Computed values

amorphous SiO₂ surface with an OH density of 4.1 nm⁻², reaction O-H* + Ru(EtCp)2 → O-Ru(EtCp)* + EtCpH (Ru(EtCp)2 = bis(ethylcyclopentadienyl)ruthenium) at a full inhibitor layer of tris(dimethylamino)(methyl)silane (bound by SiMe(NMe2)3 + H* → SiC5H15N2* + C2H7N; 1.4 per nm²), 1.45 nm² cell, gas at 10 Pa / transition-state theory on ωB97M-V//r²SCAN+rVV10 (remark: not checked against measurements; one patch of a glass that a learned potential made; the slab has a lower form; with estimated vibrations) / decadic logarithm of the rate constant for release of the gaseous product from the surface in s⁻¹ at 250 °C 6.1 / log10 γ (γ = reaction probability per collision) at 250 °C -24.5
bare (100) face of TiN, MoCl5 adsorbed on a full inhibitor layer of trichloro(propyl)silane (bound by Si(nPr)Cl3 → SiC3H7Cl2* + Cl*; 1.7 per nm²), 1.78 nm² cell / optB88-vdW//r²SCAN+rVV10 (remark: not checked against measurements) / molecular adsorption energy, E(surface + molecule) − E(surface) − E(molecule) -3.01 eV
chlorine-passivated Si₀.₅Ge₀.₅(100)-(2×1) surface with a single Cl on every dimer atom, (tert-butyl)phosphine adsorbed, 1.22 nm² cell, gas at 10 Pa / transition-state theory on r²SCAN+rVV10 (remark: not checked against measurements; a lower, reacted state exists; one random arrangement of the alloy) / log10 of the equilibrium site occupancy (fraction of sites) by the intact molecule at 250 °C, neglecting reactions -11.2
bare W(110), Mo(CO)6 adsorbed on a full inhibitor layer of 1-octanethiol (bound by OctSH → C8H17S* + ½ H2; 6.1 per nm²), 1.48 nm² cell / r²SCAN+rVV10 (remark: not checked against measurements) / molecular adsorption energy, E(surface + molecule) − E(surface) − E(molecule) -0.30 eV
pristine Ru(0001), RuO4 adsorbed on a full inhibitor layer of 1-hexyne (bound by BuCCH → C6H9* + ½ H2; 6.3 per nm²), 1.57 nm² cell / r²SCAN+rVV10 (remark: not checked against measurements; the adsorbed precursor is ionized, so this holds only at about one per cell) / molecular adsorption energy, E(surface + molecule) − E(surface) − E(molecule) -0.82 eV
amorphous HfO₂ surface with an OH density of 6.7 nm⁻², tetrakis(dimethylamido)hafnium adsorbed on a full inhibitor layer of pinacolborane (bound by HBpin + H* → BC6H12O2* + H2; 3.3 per nm²), 1.19 nm² cell / r²SCAN+rVV10 (remark: not checked against measurements; one patch of a glass that a learned potential made) / molecular adsorption energy, E(surface + molecule) − E(surface) − E(molecule) -0.67 eV
pristine Cu(111), bis(cyclopentadienyl)dimethylhafnium adsorbed on a full inhibitor layer of aniline (bound by aniline → C6H6N* + ½ H2; 5.4 per nm²), 1.48 nm² cell, gas at 10 Pa / transition-state theory on rev-vdW-DF2//r²SCAN+rVV10 (remark: not checked against measurements; with estimated vibrations) / log10 of the equilibrium site occupancy (fraction of sites) by the intact molecule at 250 °C, neglecting reactions -10.5
clean c-TaN(100), distorted, HfCl4 adsorbed on a full inhibitor layer of ethanol (bound by EtOH → C2H5O* + ½ H2; 7.8 per nm²), 1.54 nm² cell / transition-state theory on optB88-vdW//r²SCAN+rVV10 (remark: not checked against measurements; its electronic state is in doubt; the ideal slab's distortion is peculiar to this cell; with estimated vibrations) / log10 of the rate coefficient for molecular desorption in s⁻¹ at 150 °C 12.1 / log10 of the rate coefficient for molecular desorption in s⁻¹ at 250 °C 12.9